Calculated properties

crystal	space group	functional	remark	net moment [μB/atom]
Sc6PdTe2	Pnma	r²SCAN	the magnetic order is undecided	0.0
AlLaLi2S4	I-42m, no. 121	r²SCAN	-	0.0
Sn2GaSi2	I-4, no. 82	r2SCAN+rVV10	-	0.0
ferroelectric perovskite cadmium metatitanate	Pna2_1, no. 33	HSEsol	-	0.0
TiGe	Cmcm, no. 63	r²SCAN	-	0.0
AlZnSbTe	I2_12_12_1, no. 24	r²SCAN	-	0.0
GaAlAs2	P3m1	r2SCAN+rVV10	-	0.0
Be4ZnTe4Se	R3m, no. 160	HSE06	-	0.0